Q: What does HSE06 on r²SCAN geometries give for an O atom (bonded to 1 Ga and 2 Zn; 1.74 Å from the defect) at interstitial H (charge +1; as a hydroxyl; nearest metals Zn at 2.5 Å, In at 2.6 Å, Zn at 2.6 Å, Ga at 2.7 Å and Zn at 2.9 Å) in amorphous InGaZnO4 of low density (5.53 g/cm³) (remark: such values missed their lab check; a learned potential made the glass; the structure isn't a minimum in HSE06; includes a lasting rearrangement of the glass)?
A: The ¹⁷O NMR quadrupolar coupling parameter C_Q is 3.70 MHz.